{"formula": "Ir", "sg": "R-3m", "case": "(10-11) surface, 11.7 Å film", "xc": "HISS", "calculated band gap [eV]": 0.0, "experiment": "bulk Ir (fcc, Fm-3m): band gap = 0 eV (a metal, no gap)"}
{"formula": "ZrIrGa5", "sg": "P4/mmm, No. 123", "xc": "DFT (LDA)", "density of states within about 0.4 eV of the Fermi level [states/eV per atom]": 0.367}